{"compound": "CuMg4V2O10", "space_group": "#12", "method": "DFT-HSE06", "calculated band gap [eV]": 0.48}
{"compound": "MnGeS3", "space_group": "P63/mmc", "method": "r2SCAN+rVV10", "maximum magnetic moment on an individual atom [μB]": 3.10, "saturation magnetization [T]": 0.00, "abs((N_↑ − N_↓)/(N_↑ + N_↓)) at EF [%]": 0.00, "FM stabilisation energy against the most favourable competing order [meV per magnetic atom]": -74}
{"compound": "Ra2Ge", "space_group": "#225", "method": "DFT-r2SCAN", "formation energy per atom [eV per atom]": -0.45}
{"compound": "SiTeS4", "space_group": "#14", "method": "r2SCAN+rVV10", "density [g/cm^3]": 3.22, "signed distance to the hull of all other phases (positive above) [meV atom⁻¹]": 30, "cohesion energy [eV per atom]": 3.62}
{"compound": "FeAuF5", "space_group": "C2/c", "method": "DFT-HSE06", "calculated minimum direct band gap [eV]": 2.83}
{"compound": "NbRuIn2Sn3", "space_group": "#64", "method": "DFT-r2SCAN", "cell volume per atom [Å³ per atom]": 22.2}
{"compound": "Ba3Sb2P4", "space_group": "#2", "method": "DFT-r2SCAN", "formation energy per atom [eV per atom]": -0.92}
{"compound": "FeSbO4", "space_group": "#14", "method": "r2SCAN+U", "cell volume per atom [Å³ per atom]": 11.1}
{"compound": "MoSn3As6", "space_group": "#4", "method": "r2SCAN+rVV10", "calculated band gap [eV]": 0.00}
{"compound": "BaSrTiF6", "space_group": "#156", "method": "r2SCAN+U", "remark": "the magnetic order is undecided", "magnetic moment per atom [μB/atom]": 0.22}
{"compound": "Ruddlesden-Popper Sr2TiO4", "method": "AFQMC on cohesion (with the RPA's size correction)", "cohesive energy from auxiliary-field quantum Monte Carlo [eV per atom]": 5.99, "relative correlation contribution to the cohesive energy [%]": 37}
{"compound": "CsLiMgH4", "space_group": "#173", "method": "DFT-r2SCAN", "formation energy per atom [eV per atom]": -0.33}
{"compound": "CaYMnC2", "space_group": "Pnma", "system": "(111) surface", "method": "DFT-r2SCAN", "work function φ [eV]": 2.63}
{"compound": "La2Th3", "space_group": "#71", "system": "(001) surface plane", "method": "r2SCAN+rVV10", "specific surface energy [J m-2]": 0.91}
{"compound": "Ge2Te", "space_group": "#166", "method": "r2SCAN+rVV10", "cell volume per atom [Å³ per atom]": 25.9}
{"compound": "NaHfS2", "space_group": "R-3m", "method": "r2SCANh", "density [g/cm^3]": 5.72}
{"compound": "Ga2HfO5", "space_group": "#2", "method": "DFT-r2SCAN", "density [g/cm^3]": 6.95, "signed distance to the hull of all other phases (positive above) [meV atom⁻¹]": 104, "cohesion energy [eV per atom]": 5.91}
{"compound": "orthorhombic perovskite CaMnO3", "system": "(011) surface plane", "method": "DFT-r2SCAN", "specific surface energy [J m-2]": 1.49}
{"compound": "HfRu2Se6", "space_group": "P63/mcm", "method": "r2SCAN+rVV10", "density [g/cm^3]": 7.22, "signed distance to the hull of all other phases (positive above) [meV atom⁻¹]": 195, "cohesion energy [eV per atom]": 4.72, "D(EF) [per eV per atom]": 0.43}
{"compound": "NbFe2", "space_group": "#227", "system": "double counting: fixed, bands: pbesol, kelvin: 600", "method": "PBEsol+DMFT at 600 K with a fixed double counting, paramagnetic", "energy gap from paramagnetic DMFT [eV]": 0.0, "DFT+DMFT mass enhancement factor": 1.98, "DMFT electronic specific heat coefficient per formula unit [mJ/(mol K²)]": 26.0, "largest screened local moment along one axis from paramagnetic DMFT [μB]": 0.80, "largest single-axis instantaneous local moment from dynamical mean-field theory [μB]": 1.99}
{"compound": "MnSeO3", "space_group": "Pnma", "method": "r2SCAN+U+rVV10", "formation energy per atom [eV per atom]": -1.44, "measured": "MnSeO3 (amorphous): formation enthalpy = -165.9 kcal/mol (298 K, solution calorimetry)"}
{"compound": "NaLi5S3", "space_group": "#44", "method": "diffusion Monte Carlo on cohesion (with LDA's fixed nodes, against r2SCAN+rVV10)", "cohesive energy correction ΔE_coh from diffusion quantum Monte Carlo [eV per atom]": -0.03}
{"compound": "Dy2Mn3Co7", "space_group": "#164", "method": "DFT-r2SCAN", "remark": "4f moments left out", "maximum magnetic moment on an individual atom [μB]": 3.86, "saturation magnetization [T]": 1.52, "abs((N_↑ − N_↓)/(N_↑ + N_↓)) at EF [%]": 25, "FM stabilisation energy against the most favourable competing order [meV per magnetic atom]": 78}
{"compound": "Ca4AuSb3", "space_group": "#9", "method": "PET-MAD, harmonic, on a structure that the potential relaxed and DFT didn't", "lowest Γ-point optical phonon frequency from a machine-learned potential (negative if imaginary) [cm⁻¹]": 29, "maximum phonon frequency at Γ from a machine-learned interatomic potential (no NAC) [cm⁻¹]": 231, "phonon ω_min over cell-doubling q (ML potential, < 0 if imaginary) [cm⁻¹]": 14, "largest imaginary phonon frequency from a machine-learning potential (given as negative, 0 if none) [cm⁻¹]": 0, "maximum phonon frequency (machine-learning potential) [cm⁻¹]": 231, "average phonon frequency from a machine-learning interatomic potential [cm⁻¹]": 118}
{"compound": "LiMg2BiTe", "space_group": "#160", "method": "r2SCAN+rVV10", "cell volume per atom [Å³ per atom]": 28.9}
{"compound": "cubic antiperovskite Sr3PbO", "method": "r2SCAN+rVV10", "G [GPa]": 41, "modulus of elasticity in tension [GPa]": 95}
{"compound": "olivine-type CaMnGeO4", "method": "r2SCAN+U+rVV10", "magnetic moment per atom [μB/atom]": 0.00}
{"compound": "Ti3Ta2C4", "space_group": "#12", "method": "DFT-r2SCAN", "density [g/cm^3]": 8.84, "signed distance to the hull of all other phases (positive above) [meV atom⁻¹]": 35, "cohesion energy [eV per atom]": 7.60, "D(EF) [per eV per atom]": 0.28}
{"compound": "Ba3Mg2In3", "space_group": "#63", "system": "(001) surface plane", "method": "DFT-r2SCAN", "specific surface energy [J m-2]": 0.48}
{"compound": "CuNi2CrO6", "space_group": "#2", "method": "r2SCAN+U", "cell volume per atom [Å³ per atom]": 10.5}
{"compound": "Ba3ZrO5", "space_group": "P4/ncc", "method": "DFT-r2SCAN", "density [g/cm^3]": 5.44, "signed distance to the hull of all other phases (positive above) [meV atom⁻¹]": 118, "cohesion energy [eV per atom]": 6.01}
{"compound": "Bi2PoTeS", "space_group": "#11", "method": "r2SCAN+D4", "cell volume per atom [Å³ per atom]": 32.7}